Computed values

Formula; Space group; Case; Functional; Result
alpha-Al₂O₃; R3̄c, #167; complex formed by Cl on the O site and Y on the Al site; HSE06 hybrid DFT; "transition level above valence band (+2/+1) 0.28 eV; transition level below conduction band (+2/+1) 7.83 eV"
orthorhombic Ce₃ScO₄Br₄; Amm2, #38; -; r2SCAN+rVV10; volume 20.3 Å³ per atom